DFT results

Within CCSD(T)//PBE0-D3(BJ), the gas-phase reaction SiH3(NHEt) → SiH3(NH2) + C2H4 (remark: not checked against measurements) is found to have a reaction enthalpy at 298 K of 61.9 kJ/mol.
Within PBE0-D3(BJ), the gas-phase reaction SiMe3(NEt2) + NH3 → SiMe3(NH2) + HNEt2 (remark: not checked against measurements) is found to have a reaction enthalpy at 298 K of -3.2 kJ/mol and an entropy of reaction at 298 K and 1 bar of 32 J/(mol K).
the gas-phase reaction TaH3Cp2 → TaH2Cp2 + H was studied in r2SCAN+rVV10//PBE0-D3(BJ) (remark: not checked against measurements), where its reaction enthalpy at 298 K equals 263.6 kJ/mol.
Within ωB97M-V//ωB97X-D3(BJ), the gas-phase oxidative addition RhCp(CO) + CH4 → RhH(CH3)Cp(CO) (remark: this method missed its lab check on transition metals' reaction enthalpies) is found to have an enthalpy of reaction at 298 K of -67.0 kJ/mol, a Gibbs free energy change for the reaction at 100 °C and 1 bar of -12.2 kJ/mol, a Gibbs free energy change for the reaction at 200 °C and 1 bar of 2.5 kJ/mol, a Gibbs free energy change for the reaction at 300 °C and 1 bar of 17.1 kJ/mol and a Gibbs free energy change for the reaction at 400 °C and 1 bar of 31.3 kJ/mol.
Within ωB97M-V//PBE0-D3(BJ), the gas-phase reaction InMe2(dmp) + HF → InMe2F + NMe2Pr (dmp: 3-dimethylaminopropyl) (remark: not checked against measurements) is found to have a reaction enthalpy at 298 K of -45.8 kJ/mol, a Gibbs energy change on reaction at 298 K and 1 bar of -65 kJ/mol, a Gibbs energy change on reaction at 500 K and 1 bar of -77 kJ/mol and a Gibbs energy change on reaction at 700 K and 1 bar of -87 kJ/mol.
the gas-phase reaction PH2(SMe) → PH + MeSH was studied in ωB97M-V//PBE0-D3(BJ) (remark: not checked against measurements), where its reaction enthalpy at 298 K equals 236.6 kJ/mol, its Gibbs energy change on reaction at 298 K and 1 bar equals 192 kJ/mol, its Gibbs energy change on reaction at 500 K and 1 bar equals 162 kJ/mol and its Gibbs energy change on reaction at 700 K and 1 bar equals 132 kJ/mol.
Within PW6B95-D3(BJ)//ωB97X-D3(BJ), the gas-phase reaction Al(CH3)2Cl + HI → Al(CH3)2I + HCl is found to have an enthalpy of reaction at 298 K of 12.7 kJ/mol.
Within r2SCAN-D4//ωB97X-D3(BJ), the SiH2Cl + SiH3Cl abstraction channel of the gas-phase SiH2Cl2 + SiH3 reaction is found to have an enthalpy of reaction at 298 K of 7.4 kJ/mol.
the gas-phase reaction Cu(P(CH3)3)Cp → CuCp + P(CH3)3 was studied in r2SCAN+rVV10//PBE0-D3(BJ) (remark: not checked against measurements), where its reaction enthalpy at 298 K equals 257.9 kJ/mol.
Within ωB97M-V//PBE0-D3(BJ), the gas-phase reaction ZnCl(NHiPr) → ZnHCl + HN=CMe2 (remark: not checked against measurements) is found to have a reaction enthalpy at 298 K of 78.4 kJ/mol, a Gibbs energy change on reaction at 298 K and 1 bar of 33 kJ/mol, a Gibbs energy change on reaction at 500 K and 1 bar of 1 kJ/mol and a Gibbs energy change on reaction at 700 K and 1 bar of -32 kJ/mol.
the gas-phase reaction IrCl3 + HI → IrCl2I + HCl was studied in CCSD(T)//ωB97X-D3(BJ) (remark: the same calculation in ωB97M-V missed its lab check on transition metals' reaction enthalpies; strong spin-orbit coupling is left out), where its enthalpy of reaction at 298 K equals -61.6 kJ/mol.
the gas-phase formation of Ga(SiH3)F2 and HF from GaF3 and SiH4 by silylation was studied in r2SCAN-D4//ωB97X-D3(BJ) (remark: not checked against measurements), where its enthalpy of reaction at 298 K equals 31.6 kJ/mol.
the gas-phase reaction Pt(MeCp)(CH3)3 → Pt(CH3)2 + cyclo[C(CH3)CH(CH3)CHCHCH] was studied in ωB97M-V//PBE0-D3(BJ) (remark: not checked against measurements), where its reaction enthalpy at 298 K equals 146.0 kJ/mol.
the gas-phase reaction POF3 → PF2O + F was studied in PBE0-D3(BJ) (remark: not checked against measurements), where its reaction enthalpy at 298 K equals 568.3 kJ/mol and its entropy of reaction at 298 K and 1 bar equals 159 J/(mol K).
the gas-phase reaction WF5 → WF4 + F was studied in optB88-vdW//PBE0-D3(BJ), where its reaction enthalpy at 298 K equals 469.3 kJ/mol.
the gas-phase reaction SiH2Cl2 + CH3CH(CH3)OH → SiHCl2OCH(CH3)2 + H2 was studied in r2SCAN-D4//ωB97X-D3(BJ), where its enthalpy of reaction at 298 K equals -116.4 kJ/mol.
Within CCSD(T)//ωB97X-D3(BJ), the gas-phase ligand exchange WF6 + SiCl4 → WClF5 + SiCl3F (remark: not checked against measurements) is found to have an enthalpy of reaction at 298 K of -17.9 kJ/mol.
Within r2SCAN-D4//PBE0-D3(BJ), the gas-phase reaction SiH3I → SiH2 + HI is found to have a reaction enthalpy at 298 K of 321.2 kJ/mol.
Within CCSD(T)//ωB97X-D3(BJ), the gas-phase formation of Ti(SiH3)Cl3 and HCl from TiCl4 and SiH4 by silylation (remark: not checked against measurements) is found to have an enthalpy of reaction at 298 K of 155.8 kJ/mol.
the gas-phase reaction SiI3OCH(CH2N(CH3)2)(CH3) → SiI2OCH(CH2N(CH3)2)(CH3) + I was studied in PBE0-D3(BJ), where its reaction enthalpy at 298 K equals 245.1 kJ/mol and its entropy of reaction at 298 K and 1 bar equals 134 J/(mol K).
Within PBE0-D3(BJ)//ωB97X-D3(BJ), the gas-phase protolysis Ni(CH2CHCH2)Cp + HCOOH → Ni(CH2CHCH2)(HCOO) + CpH (remark: the same calculation in ωB97M-V missed its lab check on transition metals' reaction enthalpies) is found to have an enthalpy of reaction at 298 K of 33.8 kJ/mol.
Within ωB97M-V//PBE0-D3(BJ), the gas-phase reaction Rh(EtCp)(cod) → Rh(cyclo[C(CH2)CHCHCHCH])(cod) + CH3 (cod: 1,5-cyclooctadiene) (remark: not checked against measurements) is found to have a reaction enthalpy at 298 K of 335.1 kJ/mol.
the gas-phase reaction TeH(NiPr2) → TeH(NHiPr) + propene was studied in PBE0-D3(BJ) (remark: not checked against measurements), where its reaction enthalpy at 298 K equals 75.0 kJ/mol and its entropy of reaction at 298 K and 1 bar equals 190 J/(mol K).
Within rev-vdW-DF2//PBE0-D3(BJ), the gas-phase reaction Al(C2H5)2I → Al(C2H5) + CH3CH2I (remark: not checked against measurements) is found to have a reaction enthalpy at 298 K of 277.4 kJ/mol.
the gas-phase reaction CH3F → CH3 + F was studied in optB88-vdW//PBE0-D3(BJ) (remark: not checked against measurements), where its reaction enthalpy at 298 K equals 474.7 kJ/mol.
Within CCSD(T)//PBE0-D3(BJ), the gas-phase reaction Si(NMe2)3(NEtMe) → SiH(NMe2)3 + MeN=CHMe (remark: not checked against measurements) is found to have a reaction enthalpy at 298 K of 145.4 kJ/mol.
Within r2SCAN-D4//ωB97X-D3(BJ), the gas-phase reaction TaI5 + CH3OH → Ta(CH3O)I4 + HI (remark: the same calculation in ωB97M-V missed its lab check on transition metals' reaction enthalpies) is found to have an enthalpy of reaction at 298 K of -60.7 kJ/mol.
Within ωB97M(2)//PBE0-D3(BJ), the gas-phase reaction SiF3(NEt2) → SiHF3 + EtN=CHMe (remark: not checked against measurements) is found to have a reaction enthalpy at 298 K of 146.5 kJ/mol.
Within r2SCAN-D4//PBE0-D3(BJ), the gas-phase reaction TiCp(NMe2)3 + H2O → Ti(NMe2)3(OH) + CpH (remark: not checked against measurements) is found to have a reaction enthalpy at 298 K of -3.2 kJ/mol.
the vapor-phase ligand metathesis of Rh(CH2CHCH2)3 with Al(CH3)2Cl giving Rh(CH2CHCH2)2Cl and Al(CH2CHCH2)(CH3)2 was studied in ωB97M-V//ωB97X-D3(BJ) (remark: not checked against measurements), where its enthalpy of reaction at 298 K equals 115.7 kJ/mol, its Gibbs free energy change for the reaction at 100 °C and 1 bar equals 106.2 kJ/mol, its Gibbs free energy change for the reaction at 200 °C and 1 bar equals 103.9 kJ/mol, its Gibbs free energy change for the reaction at 300 °C and 1 bar equals 101.5 kJ/mol and its Gibbs free energy change for the reaction at 400 °C and 1 bar equals 99.2 kJ/mol.
the gas-phase ligand exchange GeCl4 + AlH(CH3)2 → GeHCl3 + Al(CH3)2Cl was studied in ωB97M-V//ωB97X-D3(BJ) (remark: not checked against measurements), where its enthalpy of reaction at 298 K equals -113.5 kJ/mol, its Gibbs free energy change for the reaction at 100 °C and 1 bar equals -118.6 kJ/mol, its Gibbs free energy change for the reaction at 200 °C and 1 bar equals -119.9 kJ/mol, its Gibbs free energy change for the reaction at 300 °C and 1 bar equals -121.2 kJ/mol and its Gibbs free energy change for the reaction at 400 °C and 1 bar equals -122.5 kJ/mol.
the gas-phase reaction Ge(OtBu)4 + H2S → Ge(OtBu)3(SH) + tBuOH was studied in ωB97M-V//PBE0-D3(BJ) (remark: not checked against measurements), where its reaction enthalpy at 298 K equals 8.9 kJ/mol, its Gibbs energy change on reaction at 298 K and 1 bar equals -7 kJ/mol, its Gibbs energy change on reaction at 500 K and 1 bar equals -20 kJ/mol and its Gibbs energy change on reaction at 700 K and 1 bar equals -33 kJ/mol.